Within r²SCAN+rVV10, Sr₃Ga₂As₄ (space group C2/c, no. 15) (at 300 K) is found to have a median mean free path of heat-carrying phonons of 32 nm, a κ-weighted median phonon speed of 2.3 km/s and a median phonon scattering time for heat-carrying modes of 12 ps. Within r²SCAN+U+rVV10, Mo₂O₅ (space group Pmmn, no. 59) (at 600 K) is found to have a median mean free path of heat-carrying phonons of 11 nm, a κ-weighted median phonon speed of 3.1 km/s and a median phonon scattering time for heat-carrying modes of 3.8 ps.